DFT results

| Formula | Case | Method | Remark | Si local moment for q = +1 (PAW sphere) [μB] | Si local moment for q = 0 (PAW sphere) [μB] | Si local moment for q = -1 (PAW sphere) [μB] |
|---|---|---|---|---|---|---|
| wurtzite BeO | Si-on-O substitution | r²SCAN | the spin is unsure; this charge state isn't settled | 0.84 | 0.55 | 0.27 |